Calculated properties

crystal & symmetry & system & functional & remark & result \\
\hline
Mo$_2$WS$_5$Se & P3m1, no. 156 & - & r²SCAN+D3(BJ) & without LO-TO splitting & highest zone-center phonon frequency 471 cm⁻¹ \\
GaAuNi$_2$ & P4/mmm, no. 123 & - & HSE12s & - & elastic constant C13 147.5 GPa; elastic constant C33 236.8 GPa; elastic constant C44 106.9 GPa; Poisson's ratio (Hill average) 0.313; longitudinal speed of sound in a polycrystal 4.717 km/s; transverse speed of sound in a polycrystal 2.459 km/s \\
MgCdZn2S4 & Cm & +2.4% biaxial strain in the (001) plane, other dimensions held & DFT-r2SCAN & - & lowest optical phonon at the zone centre (negative if imaginary) 61.23 cm⁻¹; mean electronic relative permittivity 4.991; long-wavelength refractive index (mean over directions) 2.234 \\
TlHIBr & Ima2, no. 46 & - & TPSS & - & volume 33.2 Å³ per atom \\